| formula | case | method | remark | result |
|---|---|---|---|---|
| Hf$_{0.5}$Zr$_{0.5}$O$_{2}$, tetragonal, S.G. P42/nmc, 6.25% of cation sites occupied by Si | +1% biaxial strain relative to the polar phase's (111) plane, lowest-energy orientation for this phase, one Hf$_{15}$Zr$_{15}$Si$_{2}$O$_{64}$ SQS cell | r2SCAN+rVV10 | the tetragonal cell is distorted, and is tetragonal only on average | average AIM (Bader) charge of Si 3.31 e; average AIM (Bader) charge of Hf 2.73 e; average AIM (Bader) charge of Zr 2.70 e; average AIM (Bader) charge of O -1.38 e |
| Si-doped polar orthorhombic ZrO$_{2}$ (Pca2₁) with Si on 6.25% of cation sites | (111) film, equibiaxial strain -1%, one SQS realization, cell contents Zr$_{30}$Si$_{2}$O$_{64}$ | r2SCAN+rVV10 | - | average AIM (Bader) charge of Si 3.31 e; average AIM (Bader) charge of Zr 2.69 e; average AIM (Bader) charge of O -1.36 e |